DFT results

Calculations on the nitrogen–carbon complex (N_{O}–C_{O}) in ordered Hf0.5Zr0.5O2 (space group #7) (polar orthorhombic phase, Hf and Zr in alternate (001) planes, charge -1, at a 4-fold site of O and a 3-fold site of O, C1 symmetry, atom: the defect's N, with 1 C, 2 Hf, 2 Zr and 1 O as neighbours) with r2SCAN yield a single-atom (Einstein) wavenumber (stiffest axis, with all other atoms held) of 724 cm-1, a single-atom (Einstein) wavenumber (middle axis, with all other atoms held) of 581 cm-1 and a single-atom (Einstein) wavenumber (softest axis, with all other atoms held) of 513 cm-1.

With r2SCAN, we obtain for the vacancy–sulfur complex (V_{As}–S_{As}) in CuAu-I ordered In0.5Ga0.5As (In and Ga in alternate (001) planes (the real alloy is mostly random), charge 0, C1 symmetry, atom: the defect's S, with 2 Ga and 1 In as neighbours) a single-atom (Einstein) wavenumber (stiffest axis, with all other atoms held) of 256 cm-1, a single-atom (Einstein) wavenumber (middle axis, with all other atoms held) of 239 cm-1 and a single-atom (Einstein) wavenumber (softest axis, with all other atoms held) of 179 cm-1.

Calculations on the phosphorus–germanium complex (P_{Si}–Ge_{Si}) in 4H-SiC (4H polytype, charge +1, Cs symmetry, atom: the defect's P, with 4 C as neighbours) with PBEsol at r2SCAN's lattice yield a single-atom (Einstein) wavenumber (stiffest axis, with all other atoms held) of 514 cm-1.

With HSE06, we obtain for nitrogen on the boron site (N_{B}) in hexagonal BN (at the measured lattice, charge +2, D3h symmetry, atom: the defect's N, with 3 N as neighbours) a single-atom (Einstein) wavenumber (stiffest axis, with all other atoms held) of 1137 cm-1.

Calculations on the vacancy–nitrogen complex (V_{O}–N_{O}) in cubic Y2O3 (charge -1, C1 symmetry, atom: the defect's N, with 4 Y as neighbours) with r2SCAN yield a single-atom (Einstein) wavenumber (stiffest axis, with all other atoms held) of 562 cm-1, a single-atom (Einstein) wavenumber (middle axis, with all other atoms held) of 507 cm-1 and a single-atom (Einstein) wavenumber (softest axis, with all other atoms held) of 434 cm-1.

Calculations on the hydrogen–chlorine complex (H_{i}–Cl_{Se}) in 2H-WSe2 (2H polytype, at the measured lattice, charge 0, Cs symmetry, atom: the defect's H, with 1 W and 1 Cl as neighbours) with r2SCAN yield a single-atom (Einstein) wavenumber (stiffest axis, with all other atoms held) of 2363 cm-1, a single-atom (Einstein) wavenumber (middle axis, with all other atoms held) of 773 cm-1 and a single-atom (Einstein) wavenumber (softest axis, with all other atoms held) of 646 cm-1.

With HSE06 at r2SCAN's lattice, we obtain for a substitutional sulfur impurity at the oxygen site (S_{O}) in monoclinic HfO2 (space group #14) (charge -1, at a 3-fold site of O, C1 symmetry, atom: the defect's S, with 3 Hf and 5 O as neighbours) a single-atom (Einstein) wavenumber (stiffest axis, with all other atoms held) of 516 cm-1.

With r2SCAN, we obtain for interstitial oxygen (O_{i}) in MgO (charge 0, D3d symmetry, atom: the defect's O, with 1 O and 3 Mg as neighbours) a single-atom (Einstein) wavenumber (stiffest axis, with all other atoms held) of 826 cm-1, a single-atom (Einstein) wavenumber (middle axis, with all other atoms held) of 499 cm-1 and a single-atom (Einstein) wavenumber (softest axis, with all other atoms held) of 496 cm-1.

Calculations on the nitrogen–aluminum complex (N_{O}–Al_{Sc}) in cubic Sc2O3 (charge +4, C1 symmetry, atom: the defect's Al, with 3 O, 1 N and 2 Sc as neighbours) with r2SCAN yield a single-atom (Einstein) wavenumber (stiffest axis, with all other atoms held) of 625 cm-1, a single-atom (Einstein) wavenumber (middle axis, with all other atoms held) of 562 cm-1 and a single-atom (Einstein) wavenumber (softest axis, with all other atoms held) of 442 cm-1.

Calculations on the silicon–fluorine complex (Si_{La}–F_{O}) in hexagonal La2O3 (space group #164) (charge 0, at a 4-fold site of O, C1 but nearly Cs symmetry, atom: the defect's Si, with 3 O as neighbours) with r2SCAN yield a single-atom (Einstein) wavenumber (stiffest axis, with all other atoms held) of 476 cm-1, a single-atom (Einstein) wavenumber (middle axis, with all other atoms held) of 459 cm-1 and a single-atom (Einstein) wavenumber (softest axis, with all other atoms held) of 367 cm-1.

With r2SCAN, we obtain for the vacancy–oxygen complex (V_{Al}–O_{N}) in AlN (charge 0, Cs symmetry, atom: the defect's O, with 3 Al as neighbours) (remark: the ground state's spin is unsure) a single-atom (Einstein) wavenumber (stiffest axis, with all other atoms held) of 617 cm-1, a single-atom (Einstein) wavenumber (middle axis, with all other atoms held) of 593 cm-1 and a single-atom (Einstein) wavenumber (softest axis, with all other atoms held) of 374 cm-1.

With r2SCAN, we obtain for S on Si's site next to interstitial F in diamond cubic Si (space group Fd-3m) (charge 0, C1 but nearly Cs symmetry, atom: the defect's F, with 1 Si as neighbours) (remark: a nearby empty level may soften the modes too much) a single-atom (Einstein) wavenumber (stiffest axis, with all other atoms held) of 675 cm-1, a single-atom (Einstein) wavenumber (middle axis, with all other atoms held) of 127 cm-1 and a single-atom (Einstein) wavenumber (softest axis, with all other atoms held) of 111 cm-1.

Calculations on the magnesium–carbon complex (Mg_{Zr}–C_{O}) in monoclinic ZrO2 (charge 0, at a 3-fold site of O, C1 symmetry, atom: the defect's C, with 1 O, 3 Zr and 1 Mg as neighbours) with r2SCAN yield a single-atom (Einstein) wavenumber (stiffest axis, with all other atoms held) of 974 cm-1, a single-atom (Einstein) wavenumber (middle axis, with all other atoms held) of 424 cm-1 and a single-atom (Einstein) wavenumber (softest axis, with all other atoms held) of 336 cm-1.

Calculations on the tin–nitrogen complex (Sn_{In}–N_{O}) in bixbyite In2O3 (charge 0, C1 symmetry, atom: the defect's N, with 1 Sn and 3 In as neighbours) with r2SCAN yield a single-atom (Einstein) wavenumber (stiffest axis, with all other atoms held) of 675 cm-1, a single-atom (Einstein) wavenumber (middle axis, with all other atoms held) of 539 cm-1 and a single-atom (Einstein) wavenumber (softest axis, with all other atoms held) of 493 cm-1.

With r2SCAN, we obtain for the beryllium–aluminum complex (Be_{Ga}–Al_{Ga}) in β-Ga2O3 (space group #12) (charge 0, at a 6-fold site of Ga and a 4-fold site of Ga, C1 symmetry, atom: the defect's Be, with 4 O as neighbours) a single-atom (Einstein) wavenumber (stiffest axis, with all other atoms held) of 692 cm-1, a single-atom (Einstein) wavenumber (middle axis, with all other atoms held) of 632 cm-1 and a single-atom (Einstein) wavenumber (softest axis, with all other atoms held) of 360 cm-1.

With r2SCAN, we obtain for the vacancy–sulfur complex (V_{N}–S_{N}) in GaN (charge +1, C1 symmetry, atom: the defect's S, with 4 Ga as neighbours) a single-atom (Einstein) wavenumber (stiffest axis, with all other atoms held) of 378 cm-1, a single-atom (Einstein) wavenumber (middle axis, with all other atoms held) of 362 cm-1 and a single-atom (Einstein) wavenumber (softest axis, with all other atoms held) of 339 cm-1.